DFT results

formula	symmetry	system	functional	remark	result
Nd2Ni2Al	Immm, #71	-	HISS	-	electronic DOS in a window of about ±0.2 eV centered on the Fermi energy 0.515 states/eV per atom; spin polarisation near the Fermi level 5.99 %; largest local spin magnetic moment μ_spin 3.059 Bohr magnetons
Ba2SrZn2Ga2	R-3m, #166	-	HISS	-	electronic DOS in a window of about ±0.2 eV centered on the Fermi energy 0.603 states/eV per atom
Hf2Co2Au	P4/mbm, #127	(1 0 0)-oriented surface, 10.4 Å film	r2SCAN+rVV10	-	electronic DOS in a window of about ±0.2 eV centered on the Fermi energy 0.980 states/eV per atom
SrCa2Ir	Cmcm, #63	(0 0 1)-oriented surface, 9.2 Å film	LDA	-	electronic DOS in a window of about ±0.2 eV centered on the Fermi energy 0.408 states/eV per atom
VIrCuGa	-	(110)-cut slab, about 10 Å thick	BLYP	-	electronic DOS in a window of about ±0.2 eV centered on the Fermi energy 0.567 states/eV per atom; spin polarisation near the Fermi level -4.45 %; largest local spin magnetic moment μ_spin 1.428 Bohr magnetons
Zr4GaSi	-	(101) film, about 8 Å thick (on the ordered crystal's own axes)	GGA-PBEsol	-	electronic DOS in a window of about ±0.2 eV centered on the Fermi energy 0.944 states/eV per atom
ScAuGa	P6_3/mmc, #194	-	r2SCAN+SOC	-	electronic DOS in a window of about ±0.2 eV centered on the Fermi energy 0.515 states/eV per atom
RhIn2	P-62m, #189	(10-10)-oriented surface, 19.2 Å film	HISS	-	electronic DOS in a window of about ±0.2 eV centered on the Fermi energy 0.326 states/eV per atom
RhCoP	P4/nmm, #129	-	r2SCAN+SOC	-	electronic DOS in a window of about ±0.2 eV centered on the Fermi energy 0.750 states/eV per atom
RuPt	R-3m, #166	(10-11)-oriented surface, 7.0 Å film	HSE	-	electronic DOS in a window of about ±0.2 eV centered on the Fermi energy 0.840 states/eV per atom
Ag2In	I41/amd	(101) surface, 8.2 Å film	vdW-DF2	doubtful	electronic DOS in a window of about ±0.2 eV centered on the Fermi energy 0.389 states/eV per atom
AgIn5Sb	I4mm, #107	(1 0 0)-oriented surface, 4.9 Å film	HSE	doubtful	electronic DOS in a window of about ±0.2 eV centered on the Fermi energy 0.288 states/eV per atom
tetragonal cerium dicarbide	I4/mmm, #139	-	GGA-PBEsol	doubtful: the average over energy may be far from the value at the Fermi level itself, and can even change the other way	electronic DOS in a window of about ±0.2 eV centered on the Fermi energy 1.353 states/eV per atom
VAu3	P4/nmm, #129	-	r2SCAN-L	-	electronic DOS in a window of about ±0.2 eV centered on the Fermi energy 0.703 states/eV per atom
Cr8Co	I4/mmm, #139	(1 1 0)-oriented surface, 11.9 Å film	GGA-PBEsol	doubtful	electronic DOS in a window of about ±0.2 eV centered on the Fermi energy 1.088 states/eV per atom; spin polarisation near the Fermi level 5.95 %; largest local spin magnetic moment μ_spin 1.287 Bohr magnetons
TiAuAl	P6_3/mmc, #194	(11-20)-oriented surface, 4.4 Å film	r2SCAN+D3(BJ)+SOC	-	electronic DOS in a window of about ±0.2 eV centered on the Fermi energy 1.064 states/eV per atom
Nb4Ru5Ni	C2/m	(110) surface, 8.0 Å film	GGA-PBEsol	-	electronic DOS in a window of about ±0.2 eV centered on the Fermi energy 0.984 states/eV per atom
UCuSb2	P4/nmm, #129	(1 0 1)-oriented surface, 7.8 Å film	r²SCAN	-	electronic DOS in a window of about ±0.2 eV centered on the Fermi energy 0.450 states/eV per atom; spin polarisation near the Fermi level 57.88 %; largest local spin magnetic moment μ_spin 2.678 Bohr magnetons
CoGaGe	-	(110)-cut slab, about 10 Å thick (on the ordered crystal's own axes), with Ni for the outermost Co	MS1	-	electronic DOS in a window of about ±0.2 eV centered on the Fermi energy 0.592 states/eV per atom
MgRuO4	P2/c, #13	(0 0 1)-oriented surface, 12.6 Å film	GGA-PBEsol	-	electronic DOS in a window of about ±0.2 eV centered on the Fermi energy 0.660 states/eV per atom
Ti4C2GeSn	P-6m2, #187	(11-20)-oriented surface, 4.7 Å film	r2SCAN+rVV10	-	electronic DOS in a window of about ±0.2 eV centered on the Fermi energy 0.511 states/eV per atom
ScAgZnAl	F-43m	(110) surface, 4.5 Å film	optPBE-vdW	-	electronic DOS in a window of about ±0.2 eV centered on the Fermi energy 0.999 states/eV per atom
LaRh2CoGa4	R-3m	-	HISS	-	electronic DOS in a window of about ±0.2 eV centered on the Fermi energy 0.274 states/eV per atom
RuCoNi	Pmm2, #25	-	vdW-DF-cx	-	electronic DOS in a window of about ±0.2 eV centered on the Fermi energy 1.305 states/eV per atom; spin polarisation near the Fermi level -26.52 %; largest local spin magnetic moment μ_spin 1.531 Bohr magnetons
HfAuN	Pmmn, #59	-	GGA-PBEsol	-	electronic DOS in a window of about ±0.2 eV centered on the Fermi energy 0.148 states/eV per atom
BaCd	-	(110) film, about 9 Å thick, with Sr for the outermost Ba	GGA-PBEsol	-	electronic DOS in a window of about ±0.2 eV centered on the Fermi energy 0.844 states/eV per atom
Co3AgCu2	P3m1, #156	-	r²SCAN	-	electronic DOS in a window of about ±0.2 eV centered on the Fermi energy 0.539 states/eV per atom; spin polarisation near the Fermi level -50.30 %; largest local spin magnetic moment μ_spin 2.006 Bohr magnetons
TiV5	C2/m, #12	-	r²SCAN	-	electronic DOS in a window of about ±0.2 eV centered on the Fermi energy 1.651 states/eV per atom
Ca3RhCu	Pmmn, #59	(0 0 1)-oriented surface, 19.4 Å film	r2SCAN+SOC	doubtful	electronic DOS in a window of about ±0.2 eV centered on the Fermi energy 0.441 states/eV per atom
ordered MgZr0.5Ti0.5	P4mm, #99	-	WC	-	electronic DOS in a window of about ±0.2 eV centered on the Fermi energy 0.651 states/eV per atom; Fermi velocity averaged over the Fermi surface 3.263 10⁵ m/s
Ta2MoGe2Si4	C2	-	r2SCAN+SOC	-	electronic DOS in a window of about ±0.2 eV centered on the Fermi energy 0.294 states/eV per atom
Y4SnC2Bi	P-6m2, #187	(11-20)-oriented surface, 7.2 Å film	r2SCAN+D3(BJ)-ATM	-	electronic DOS in a window of about ±0.2 eV centered on the Fermi energy 0.303 states/eV per atom